DFT results

Calculations on the gas-phase reaction Si(CH3)2(N(CH3)2)2 + HOSiH2OSiH2OH → Si(CH3)2(N(CH3)2)(OSiH2OSiH2OH) + HN(CH3)2 (second reactant: a molecular model of a pair of neighbouring silanols; surface modeled: silica) with transition-state theory with Eckart tunneling on PW6B95-D3(BJ)//ωB97X-D3(BJ) (remark: not checked against measurements; a proton relay through the neighboring OH wasn't searched, and can be far lower; part of the path wasn't followed, so the barrier may be higher) yield a log10 of the bimolecular rate constant in cm³/(molecule·s) at 100 °C (high-pressure limit) of -21.2, a log10 of the bimolecular rate constant in cm³/(molecule·s) at 200 °C (high-pressure limit) of -20.5, a log10 of the bimolecular rate constant in cm³/(molecule·s) at 300 °C (high-pressure limit) of -20.0 and a log10 of the bimolecular rate constant in cm³/(molecule·s) at 400 °C (high-pressure limit) of -19.6.
Calculations on a free-standing (112) film of 6 cation layers cut from anatase (I41/amd) TiO2 (with 4 H2O taken up on each face per 29 Å² cell) with one-shot HSE06 on r2SCAN+rVV10 orbitals and geometries (remark: not checked against measurements; some molecules are loosely bound and turn easily; sensitive to the arrangement of H) yield a Δ(E_vac − E_VBM) relative to the bare film (bulk VBM, mean of the two faces) of -0.91 eV.